Simulation summary

formula, space group, system, method, remark, result
PtAl2, Fm-3m, "fluorite-type structure, in compression along [100], other stresses relaxed", r²SCAN, not checked against measurements; approximate; only a few wavevectors were tested, true stress at the first instability (an elastic one) 15.3 GPa; engineering compressive strain at the first instability 10.1 %
Ru, Fm-3m, "in tension along [210], other stresses relaxed", r²SCAN, not checked against measurements; approximate; only a few wavevectors were tested, true stress at the first instability (by a soft phonon) 20.6 GPa; engineering tensile strain at the first instability 5.5 %
tungsten carbide WC, #187, "WC-type, uniaxial compression along [101̄0], other stress components relaxed", r²SCAN, not checked against measurements; approximate; only a few wavevectors were tested, true stress at the first instability (an elastic one) 109.1 GPa; engineering compressive strain at the first instability 15.8 %